Computed values

Br2Cl3Cs2ITh [Fmm2, No. 42]
functional: MACE-MPA-0 (machine-learned potential)
maximum zone-centre phonon frequency ω_max of the modelled cell: 264.5 cm⁻¹

β-cristobalite SiO2 [I-42d]
functional: GGA-PBEsol
maximum zone-centre phonon frequency ω_max of the modelled cell: 1110 cm⁻¹

Li2NaSb [Fm-3m, No. 225]
functional: GGA-PBEsol
maximum zone-centre phonon frequency ω_max of the modelled cell: 358.2 cm⁻¹
formation energy referenced to the Fm-3m phases of Li3Sb and Na3Sb: -16.70 meV/atom

BaCaAg2P2 [P-3m1]
functional: GGA-PBEsol
maximum zone-centre phonon frequency ω_max of the modelled cell: 292.2 cm⁻¹

AlIn3N4 [P-43m]
functional: GGA-PBEsol
maximum zone-centre phonon frequency ω_max of the modelled cell: 631.8 cm⁻¹
formation energy referenced to the F-43m phases of AlN and InN: 32.84 meV/atom

Ge2SSe [Cm, No. 8]
functional: LDA
maximum zone-centre phonon frequency ω_max of the modelled cell: 310.0 cm⁻¹

Sr2CdB2O6 [C2/m]
functional: HSE
maximum zone-centre phonon frequency ω_max of the modelled cell: 1290 cm⁻¹

Cl2Pb2Te [C2/m, No. 12]
functional: r²SCAN+rVV10
maximum zone-centre phonon frequency ω_max of the modelled cell: 177.1 cm⁻¹

AlGeHf2Si [Cm, No. 8]
functional: PET-OMAD-S (machine-learned potential)
maximum zone-centre phonon frequency ω_max of the modelled cell: 430.4 cm⁻¹
formation energy referenced to the Immm phases of Hf2AlSi2 and Hf2AlGe2: 4.213 meV/atom

Ag3Mg2Sc [P4/mmm, No. 123]
functional: PET-OMAD-S (machine-learned potential)
maximum zone-centre phonon frequency ω_max of the modelled cell: 241.9 cm⁻¹

Bi2OSr4 [I4/mmm, No. 139]
functional: GGA-PBEsol
maximum zone-centre phonon frequency ω_max of the modelled cell: 274.8 cm⁻¹

AgCsF5K [Pmmm, No. 47]
functional: r²SCAN
remark: doubtful
maximum zone-centre phonon frequency ω_max of the modelled cell: 507.1 cm⁻¹

C2Cr4GeLa2Si3 [I4mm, No. 107]
functional: r²SCAN
remark: doubtful: the cells may be in different spin or electronic states, so their differences needn't come from the stated change
maximum zone-centre phonon frequency ω_max of the modelled cell: 596.5 cm⁻¹

GaGd3O6 [Cm, No. 8]
functional: HSE
maximum zone-centre phonon frequency ω_max of the modelled cell: 713.5 cm⁻¹
largest local magnetic moment (spin contribution): 6.915 μ_B

Ba6MoO12W [R-3, No. 148]
functional: HSE
maximum zone-centre phonon frequency ω_max of the modelled cell: 787.0 cm⁻¹
formation energy referenced to the R-3 phases of Ba3MoO6 and Ba3WO6: 1.129 meV/atom

MgPt3 [Fmmm, No. 69]
functional: EAM (force field)
maximum zone-centre phonon frequency ω_max of the modelled cell: 387.9 cm⁻¹

SiW [Amm2, No. 38]
functional: PET-MAD-S 1.6 (machine-learned potential)
maximum zone-centre phonon frequency ω_max of the modelled cell: 423.3 cm⁻¹

Br5In4Tl [Immm, No. 71]
functional: GGA-PBEsol
maximum zone-centre phonon frequency ω_max of the modelled cell: 102.8 cm⁻¹

AgBaBr6CaNa [R3, No. 146]
functional: r²SCAN
maximum zone-centre phonon frequency ω_max of the modelled cell: 187.0 cm⁻¹

PoSe2 [C2/m, No. 12]
functional: r²SCAN+D3(BJ)
maximum zone-centre phonon frequency ω_max of the modelled cell: 209.4 cm⁻¹

tetragonal WO3 [P4/ncc], +1% biaxial strain in the (001) plane
functional: GGA-PBEsol
maximum zone-centre phonon frequency ω_max of the modelled cell: 1057 cm⁻¹
strain energy per atom: 1.011 meV/atom
average in-plane normal stress (+ tensile, − compressive): 1.450 GPa

Rb2PdF2IBr [Pm]
functional: r²SCAN+D3(BJ)
maximum zone-centre phonon frequency ω_max of the modelled cell: 413.2 cm⁻¹

CdS2SeZn2 [Imm2, No. 44]
functional: r²SCAN
maximum zone-centre phonon frequency ω_max of the modelled cell: 312.5 cm⁻¹

InFeBr6 [P-1]
functional: HSE
maximum zone-centre phonon frequency ω_max of the modelled cell: 204.6 cm⁻¹